First-principles data

compound & symmetry & theory & result \\
\hline
Y$_2$Ni$_3$Sn$_5$ & No. 36 & r²SCAN & mass density 7.86 g/cc; decomposition energy ΔE$_d$ (compound minus competing phases) 41 meV/atom; crystal binding energy relative to isolated atoms 4.33 eV per atom; electronic density of states at the Fermi level N(E$_F$) 0.37 per eV per atom \\
(01$\bar{1}$1) Dy$_2$Cr$_2$Fe$_{12}$Al$_3$ surface & No. 166 & r²SCAN & E$_{surf}$ 1.85 J m-2 \\